{"formula": "TiSiS4", "sg": "I41/amd", "xc": "r²SCAN", "volume [Å³/atom]": 19.3}
{"formula": "Hg2PdRb2Cl8", "sg": "C2/m", "case": "sheared by +1.5% between the [010] and [001] axes", "xc": "r²SCAN+SOC", "computed smallest direct gap [eV]": 1.955}
{"formula": "NiTe", "sg": "R-3m", "case": "-2% uniaxial strain along [1-100]", "xc": "r²SCAN", "density of states within about 0.2 eV of the Fermi level [states/eV per atom]": 0.648, "mean Fermi velocity [10⁵ m/s]": 5.199}
{"formula": "PtCoCaO6", "sg": "P312", "xc": "HSE", "remark": "doubtful: the run may have ended in a false, metastable or unconverged electronic or spin state", "density of states within about 0.2 eV of the Fermi level [states/eV per atom]": 0.109, "spin polarisation near the Fermi level [%]": -100, "largest spin moment on one atom [μB]": 0.698}
{"formula": "Na2BrF", "sg": "P4/mmm", "xc": "GGA-PBEsol", "highest zone-centre vibration of the computed cell [cm⁻¹]": 270.3}
{"formula": "ZnScPO", "sg": "P4/nmm", "xc": "LAK", "remark": "doubtful: it includes the strain energy of another functional's geometry", "formation energy [eV/atom]": -1.85}
{"formula": "KNbTe2", "sg": "P-6m2", "xc": "TASK", "hole mass (harmonic mean over directions) [m_e]": 0.860}
{"formula": "In3B2P3As2", "sg": "Imm2", "xc": "r²SCANh", "volume [Å³/atom]": 20.2}
{"formula": "CsNO3", "sg": "Pmmn", "case": "-1% biaxial strain in the (100) plane", "xc": "GGA-PBEsol", "remark": "without LO-TO splitting", "highest zone-center phonon [cm-1]": 1390}
{"formula": "In2LaNaCl6", "sg": "R3", "xc": "r²SCAN", "mean electronic relative permittivity": 3.261, "long-wavelength refractive index (mean over directions)": 1.806, "birefringence (extraordinary less ordinary index)": -0.013}
{"formula": "RhLa2CaBa", "sg": "P4/mmm", "xc": "PET-OMAD-S (machine-learned potential)", "shear modulus (Hill average) [GPa]": 13.17, "Young's modulus (Hill average) [GPa]": 34.62, "elastic constant C11 [GPa]": 69.32, "elastic constant C12 [GPa]": 28.36, "elastic constant C13 [GPa]": 13.56, "elastic constant C33 [GPa]": 42.64}
{"formula": "NiGe2", "sg": "Pnnm", "case": "with the lattice vectors of PtGe2", "xc": "GGA-PBEsol", "resistivity at 300 K [μΩ cm]": 29.9}